Computed values

Within HSEsol, the (100) face of In2GaAs2Sb (No. 119) (8.6 Å thick layer) is found to have a calculated direct band gap of 1.087 eV.
Within HSE06, the (100) face of matlockite-type BaFCl (No. 129) (10.9 Å thick layer) is found to have a calculated direct band gap of 6.008 eV.
Ga2SeS (No. 31) was studied in HSE06+D3, where its calculated direct band gap equals 2.240 eV.
The (11-20) face of MgZn2P2 (No. 164) (9.8 Å thick layer) was studied in HISS, where its calculated direct band gap equals 1.688 eV.